With DFT (r2SCAN), we obtain for a neutral Te-site vacancy (site 2 of 5) in MgHg₄Te₅ [Cm] (30-atom supercell) a mean outward relaxation of the nearest neighbours around the defect of -0.206 Å and a maximum host-atom displacement Δr_max of 2.551 Å.